At the DFT-LDA level, InGaAl2N4 [P3m1] (+3% uniaxial deformation along [0001], cell otherwise fixed) shows a calculated electronic band gap of 0.90 eV. At the GW (G0W0@PBE) level, rock-salt SrSe [Fm-3m] (+1% biaxial strain in the (001) plane) shows a calculated electronic band gap of 3.49 eV. As measured, unstrained SrSe (NaCl type, Fm-3m) has a band gap of 3.81 eV (single crystal, 2 K, indirect, X conduction band to Γ valence band). At the PBEsol+D3(BJ) level, K4PbCTe [R3m] shows a calculated electronic band gap of 1.08 eV. At the r2SCAN meta-GGA level, K3B2Nb3O12 [P31m] shows a calculated electronic band gap of 2.78 eV.